DFT results

We ran r²SCAN+rVV10 on the ligand transfer F* + GaCl3 → Cl* + GaFCl2, which hands Cl to a top Hf atom (originally bonded to 5 F and 3 O) on fluorinated monoclinic HfO2(-111), with 18.3 F per nm² (1.31 nm² cell) (remark: other bonds change too; the starting site has a lower form; the surface is metastable, as it has a lower form) and found that its qTS(Hf) of the reacting atom (Bader) is 2.76 e, its qTS(F) of the reacting atom (Bader) is -0.75 e, its qTS(Ga) of the reacting atom (Bader) is 1.82 e and its qTS(Cl) of the reacting atom (Bader) is -0.61 e. When the reaction O-Hf(C5H5)(NMe2)(OH)* + H2O → O-Hf(C5H5)(OH)2* + HNMe2 (co-reactant's ligand exchange; following O-H* + HfCp(NMe2)3 → O-Hf(C5H5)(NMe2)2* + HNMe2 and then O-Hf(C5H5)(NMe2)2* + H2O → O-Hf(C5H5)(NMe2)(OH)* + HNMe2; the grafted Hf is bonded to one O of the surface) on α-cristobalite SiO2(101) terminated by 4.9 non-geminal single silanol groups per nm² (surface supercell of 1.63 nm²) is calculated with r²SCAN+rVV10, the Bader atomic charge Q(Hf) of the reacting atom in the transition-state structure is 2.54 e and the Bader atomic charge Q(N) of the reacting atom in the transition-state structure is -1.22 e.